Simulation summary

HSE06 hybrid DFT gives SrCaO2 (space group I41/amd, tetragonal) a formation energy of -2.88 eV per atom.

HSE06+D3(BJ) predicts that TaVSn2Se8 (space group P-1) has a formation energy of -0.64 eV per atom.

r²SCAN+D4 predicts that FrCuO (space group Cmcm, orthorhombic) has a formation energy of -1.02 eV per atom.

r2SCAN meta-GGA gives FrNa2LiCu2P2 (space group C2/m, monoclinic) a formation energy of -0.44 eV per atom.

MS-PBEl predicts that ZnCdHg3STe4 (space group Cm, monoclinic) (remark: doubtful: it includes the strain energy of another functional's geometry) has a formation energy of -0.30 eV per atom.

SG4 predicts that SrPt2In3 (space group Cmcm) (remark: doubtful: it includes the strain energy of another functional's geometry) has a formation energy of -0.55 eV per atom.

DFT-LDA predicts that Li2HOCl (space group P4mm) has a formation energy of -1.89 eV per atom.

rev-vdW-DF2 predicts that a nanosheet of YAsS4 (space group P-1, triclinic) (layer count 1) has a formation energy of -0.91 eV per atom.

PET-MAD-S 1.6+D3(BJ) (machine-learned potential) gives KRb3Ge2I8 (space group Amm2, orthorhombic) a formation energy of -1.32 eV per atom.

HSE06 hybrid DFT predicts that Cs3RbCd2Pb2 (space group Pm, monoclinic) has a formation energy of -0.20 eV per atom.

DFT-LDA predicts that Sb5As3Se12 (space group Pm) (remark: doubtful: it includes the strain energy of another functional's geometry) has a formation energy of -0.17 eV per atom.

r²SCAN+rVV10 gives Mg4Hf4Sb3As (space group Amm2, orthorhombic) (remark: doubtful: it includes the strain energy of another functional's geometry) a formation energy of -0.50 eV per atom.

WC predicts that PtAu15 (space group P-6m2, hexagonal) (remark: doubtful: it includes the strain energy of another functional's geometry) has a formation energy of 0.02 eV per atom.

PET-OMAD-S (machine-learned potential) gives a sheet of Nb2WS4Se2 (space group Cm) (1 layer) (remark: doubtful: it includes the strain energy of another functional's geometry) a formation energy of -0.96 eV per atom.

r²SCAN+D3(BJ)-ATM gives CaGeO3 wollastonite a formation energy of -2.55 eV per atom. Experimentally, it has a formation enthalpy of -1285.3 kJ/mol (triclinic, 298 K).

r²SCAN-L gives PbBi2O6 (space group P-31m) a formation energy of -1.03 eV per atom.

PET-OMAD-S (machine-learned potential) predicts that K3NaH4S4 (space group P1, triclinic) has a formation energy of -0.73 eV per atom.

PET-OMat-S (machine-learned potential) predicts that MoMnAs (space group F-43m) has a formation energy of -0.19 eV per atom.

HSE06 hybrid DFT predicts that Mg2Zn3Ga4 (space group Fmmm, orthorhombic) (remark: doubtful: it includes the strain energy of another functional's geometry) has a formation energy of -0.03 eV per atom.

optB86b-vdW predicts that WCl3Br (space group Immm, orthorhombic) (remark: doubtful: it includes the strain energy of another functional's geometry) has a formation energy of -1.00 eV per atom.

SCAN+rVV10 gives SnPtO4 (space group I41md, tetragonal) (remark: doubtful: it includes the strain energy of another functional's geometry) a formation energy of -1.34 eV per atom.

PET-OMat-S (machine-learned potential) gives Y2ZrAs3 (space group I4/mmm, tetragonal) a formation energy of -1.39 eV per atom.

r²SCAN+rVV10 predicts that Hf2CrN3 (space group Immm, orthorhombic) (remark: doubtful: it includes the strain energy of another functional's geometry) has a formation energy of -1.58 eV per atom.

HSE06 hybrid DFT gives CsTaAsPO8 (space group Cm, monoclinic) a formation energy of -2.29 eV per atom.